First-principles data

B3P2As (space group P3m1) by GFN1-xTB (tight binding) → hole mass (harmonic mean over directions) 0.222 m_e
tetragonal Sc4Hf2TlIn (space group P4/mmm), (001) biaxial strain, ε = +1.5% by HSE12s → volume 23.5 Å³ per atom
orthorhombic CoFe (space group Cmme), [010]–[100] shear strain: +3.38% by LDA → magnetic moment 2.02 μB per atom; vs experimental value: unstrained CoFe (Pm-3m): saturation moment per atom 2.5 μB (0 K)
monoclinic B4NP2As (space group Pm) by GFN1-xTB (tight binding) → shear modulus (Hill average) 104.5 GPa, Young's modulus (Hill average) 264.2 GPa, Poisson's ratio (Hill average) 0.264, Vickers hardness (empirical estimate) 15.78 GPa, longitudinal speed of sound in a polycrystal 9.287 km/s, transverse speed of sound in a polycrystal 5.256 km/s